Calculated properties

crystal; space group; system; method; remark; result
fcc tin(111) surface; -; thickness t = 8.2 Å; DFT-LDA; -; DOS within ~0.2 eV of EF 0.555 states/eV per atom
trigonal B1 In1 P2; P3m1, no. 156; -; DFT (PBE); -; DOS within ~0.2 eV of EF 0.102 states/eV per atom
orthorhombic Ba1 Sn1; Cmcm, no. 63; -; DFT (PBE); -; "DOS within ~0.2 eV of EF 0.402 states/eV per atom; mean Fermi velocity ⟨vF⟩ 3.417 10⁵ m/s"
monoclinic Ge2 Mo1 Ru1(100) surface; P21, no. 4; thickness t = 4.9 Å; DFT (r2SCAN); doubtful; DOS within ~0.2 eV of EF 0.284 states/eV per atom
simple cubic germanium(001) surface; -; thickness t = 16.3 Å; DFT-LDA; -; DOS within ~0.2 eV of EF 0.450 states/eV per atom
trigonal N3 Ti1 V1 Zr1(11-20) surface; P3m1, no. 156; thickness t = 4.6 Å; DFT (PBEsol); -; DOS within ~0.2 eV of EF 0.706 states/eV per atom
TaCu; R-3m; (10-10) surface, 4.8 Å film; DFT (PBEsol); -; DOS within ~0.2 eV of EF 0.871 states/eV per atom
orthorhombic Ge1 Si1 Ti1(110) surface; F222, no. 22; thickness t = 8.5 Å; DFT (PBEsol); -; DOS within ~0.2 eV of EF 0.566 states/eV per atom
gold(111) surface; -; thickness t = 9.4 Å; DFT (PBE); -; DOS within ~0.2 eV of EF 0.311 states/eV per atom
hexagonal Au1 Mg3; P63/mmc, no. 194; -; revPBE+D3(BJ); -; DOS within ~0.2 eV of EF 0.291 states/eV per atom
trigonal Au1 Pt1 Sn2(11-20) surface; P-3m1, no. 164; thickness t = 8.6 Å; DFT (PBE); -; DOS within ~0.2 eV of EF 0.620 states/eV per atom
hexagonal Ir1 Mn3(0001) surface; P63/mmc, no. 194; thickness t = 4.0 Å; vdW-DF-cx; doubtful; DOS within ~0.2 eV of EF 1.172 states/eV per atom
tetragonal C1 N2 Nb4(100) surface; I-4m2, no. 119; thickness t = 4.4 Å; DFT (PBEsol); -; DOS within ~0.2 eV of EF 0.612 states/eV per atom
monoclinic Ge2 Sn1; C2/m, no. 12; -; DFT-LDA; -; DOS within ~0.2 eV of EF 0.025 states/eV per atom
PtPdNi2Si2; P3m1; (11-20) surface, 5.8 Å film; DFT (PBEsol); -; DOS within ~0.2 eV of EF 0.529 states/eV per atom
hexagonal Ag1 Al1; P-6m2, no. 187; -; DFT (PBE); -; "DOS within ~0.2 eV of EF 0.258 states/eV per atom; mean Fermi velocity ⟨vF⟩ 9.948 10⁵ m/s"
Pt3Se4Te2; P3m1; sheet, 2 layers; DFT (r2SCAN); -; DOS within ~0.2 eV of EF 0.261 states/eV per atom
zirconium nitride; -; (10-10)-oriented slab, slab thickness of about 8 Å; DFT (PBEsol); -; DOS within ~0.2 eV of EF 0.379 states/eV per atom
L10 NiFe(101) surface; P4/mmm, no. 123; thickness t = 12.3 Å; WC; -; "DOS within ~0.2 eV of EF 0.830 states/eV per atom; spin polarization near the Fermi level -54.57 %; highest spin magnetic moment among all atomic sites 2.821 μB"
FeB-type lanthanum monosilicide; -; -; DFT-LDA; -; DOS within ~0.2 eV of EF 0.867 states/eV per atom
monoclinic B3 Ir2; C2/m, no. 12; -; DFT (r2SCAN); -; DOS within ~0.2 eV of EF 0.300 states/eV per atom
MnGa; -; (110) film, about 9 Å thick ({100} on the underlying cubic axes), with Pt for the outermost Ga; DFT (PBEsol); -; "DOS within ~0.2 eV of EF 0.651 states/eV per atom; spin polarization near the Fermi level -20.62 %; highest spin magnetic moment among all atomic sites 3.536 μB"
orthorhombic Pt1 Si2 Ti1(100) surface; Pmn21, no. 31; thickness t = 7.1 Å; WC; -; DOS within ~0.2 eV of EF 0.618 states/eV per atom
tetragonal Co2 Ni2 Pd1(110) surface; I4mm, no. 107; thickness t = 3.5 Å; DFT (r2SCAN); -; "DOS within ~0.2 eV of EF 0.945 states/eV per atom; spin polarization near the Fermi level -61.92 %; highest spin magnetic moment among all atomic sites 2.126 μB"
orthorhombic Mo2 Ta1 W1; Cmm2, no. 35; -; DFT (r2SCAN); -; "DOS within ~0.2 eV of EF 0.407 states/eV per atom; mean Fermi velocity ⟨vF⟩ 7.242 10⁵ m/s"
hexagonal hafnium monosilicide(10-10) surface; P63/mmc, no. 194; thickness t = 6.5 Å; DFT (PBEsol); -; DOS within ~0.2 eV of EF 0.330 states/eV per atom
LiAuSn2; P-3m1; (10-10) surface, 3.7 Å film; DFT-LDA; doubtful; DOS within ~0.2 eV of EF 0.443 states/eV per atom
ScHfCu2; P4/mmm; -; DFT (r2SCAN); -; DOS within ~0.2 eV of EF 0.948 states/eV per atom
PbSiGe2; P3m1; (11-20) surface, 6.3 Å film; DFT (PBE); -; DOS within ~0.2 eV of EF 0.362 states/eV per atom
tetragonal Ag2 Al1 Cu2(110) surface; I4mm, no. 107; thickness t = 6.3 Å; PBE+D4; -; DOS within ~0.2 eV of EF 0.369 states/eV per atom
Ni3Zn2Sn2; C2/m; (001) surface, 4.7 Å film; DFT (PBEsol); -; DOS within ~0.2 eV of EF 0.773 states/eV per atom
CuAl2-type Ta2Ni(101) surface; I4/mcm, no. 140; thickness t = 3.8 Å; DFT (PBE); -; DOS within ~0.2 eV of EF 1.262 states/eV per atom